DFT results

TaNbC (space group P3m1, trigonal) | DFT-PBEsol | C33: 483.8 GPa | C44: 107.4 GPa | isotropically averaged Drude plasma energy: 2.999 eV | Drude ħω_p (ab-plane component): 2.904 eV | Drude plasma energy ħω_p along the c axis: 3.181 eV | ρ0λ averaged over transport directions: 26.95 10⁻¹⁶ Ω m²
akimotoite (MgSiO₃), at 12 GPa | DFT-PBEsol | C33: 419.1 GPa | C44: 128.2 GPa | Poisson's ratio (Voigt–Reuss–Hill average): 0.262 | longitudinal acoustic velocity (polycrystalline average): 10.60 km/s | S-wave velocity of the polycrystalline material: 6.022 km/s | elastic-constant Debye temperature TD: 981.4 K; vs measured: MgSiO3 (akimotoite, R-3) at ambient pressure: Poisson's ratio 0.24; MgSiO3 (ilmenite, R-3): transverse speed of sound 5.9 km/s (298 K, VRH aggregate from single-crystal moduli); MgSiO3 (ilmenite, R-3) at ambient pressure: C33 382 GPa (single crystal), C44 106 GPa (single crystal), longitudinal speed of sound 10.1 km/s (298 K, isotropic average from elastic moduli), Debye temperature 943 K (from elastic constants, from room-temperature mean sound velocity)
Pb₂ZnSe₂Te (space group I4/mmm, tetragonal) | DFT-PBEsol | C33: 115.5 GPa | C44: 7.27 GPa | Poisson's ratio (Voigt–Reuss–Hill average): 0.327
KScO₂ (space group R-3m, rhombohedral) | DFT-PBEsol | C33: 205.2 GPa | C44: 47.79 GPa | Poisson's ratio (Voigt–Reuss–Hill average): 0.240 | longitudinal acoustic velocity (polycrystalline average): 7.412 km/s | S-wave velocity of the polycrystalline material: 4.332 km/s | elastic-constant Debye temperature TD: 600.7 K
B4 MgS | DFT-PBEsol | C33: 77.24 GPa | C44: 17.68 GPa | Poisson's ratio (Voigt–Reuss–Hill average): 0.360 | longitudinal acoustic velocity (polycrystalline average): 6.256 km/s | S-wave velocity of the polycrystalline material: 2.926 km/s | elastic-constant Debye temperature TD: 347.3 K
ScGaN₂ (space group R-3m, rhombohedral), +1% biaxial strain in the (0001) plane | DFT-PBEsol | C33: 406.3 GPa | C44: 82.27 GPa | E_strain: 3.146 meV/atom | avg. in-plane stress (+ = tension): 4.961 GPa | Poisson's ratio (Voigt–Reuss–Hill average): 0.297 | longitudinal acoustic velocity (polycrystalline average): 7.656 km/s
Ti₃NbN₄ (space group P4/mmm, tetragonal) | DFT-PBEsol | C33: 683.5 GPa | C44: 147.0 GPa | Poisson's ratio (Voigt–Reuss–Hill average): 0.250 | longitudinal acoustic velocity (polycrystalline average): 9.392 km/s | S-wave velocity of the polycrystalline material: 5.421 km/s | elastic-constant Debye temperature TD: 842.1 K
zircon-type LuVO4 (space group I41/amd) | DFT-PBEsol | C33: 317.4 GPa | C44: 46.51 GPa | Poisson's ratio (Voigt–Reuss–Hill average): 0.334 | longitudinal acoustic velocity (polycrystalline average): 5.907 km/s | S-wave velocity of the polycrystalline material: 2.946 km/s | elastic-constant Debye temperature TD: 421.9 K